## the gas-phase silylation Rh(C2H4)2Cp + SiH4 → Rh(C2H4)2(SiH3) + CpH
ωB97X-D3(BJ) results
newly formed Rh–Si bond distance in product 1: 2.22 Å
Mayer bond order between the newly bonded Rh and Si atoms in the first product: 1.11
Rh Hirshfeld charge (first product): 0.26 e
length of the new hydrogen–carbon bond in the second reaction product: 1.11 Å
MBO(H–C) for the new bond in the second product: 0.92

## gaseous Rh(SiH3)(CO)4, name: tetracarbonyl(silyl)rhodium
ωB97X-D3(BJ) results
interatomic distance d(Rh-Si): 2.399 Å
minimum Rh–C distance between central atom and ligand: 1.951 Å
longest center-to-ligand Rh–C distance: 1.982 Å
C-Rh-C bond angle (min.): 97 degrees
largest angle subtended at Rh by two C atoms: 119 degrees
minimum C-Rh-Si angle: 83 degrees